formula	symmetry	case	functional	result
Cl₂F₄K₂S	#87	-	PBEsol	formation energy -1.81 eV/atom
Ba2SrAs2	P-3m1	-	M06	theoretical smallest direct gap 1.788 eV
CuF₆LiSr	#149	-	WC	magnetic moment 0.22 μB/atom
Ba₂BeN₂	#139	+0.75% [100] uniaxial strain	mBEEF	energy relative to the unstrained cell 0.176 meV/atom; uniaxial stress, positive in tension 0.615 GPa
CsSiSe3	P-1	-	r2SCAN	formation energy -0.87 eV/atom
LiSbTe2	R-3m	-	HSE06	volume 28.0 Å³/atom
Mg₇Se₃Te₄	#160	-	PBEsol	electron effective mass 0.20 m_e
TaMo3	Fm-3m	-	WC	theoretical band gap 0.00 eV